First-principles data

Formula, Symmetry, Case, Method, Highest single-atom vibrational wavenumber in a 96-site cell with one k-point and all other atoms frozen [1/cm]
4H-SiC, "P6_3mc, hexagonal", "S dopant on a Si site (SSi), 4H polytype, charge -1, Cs symmetry, atom: the defect's S, with 3 C as neighbours", HSE06 at r2SCAN's lattice, 360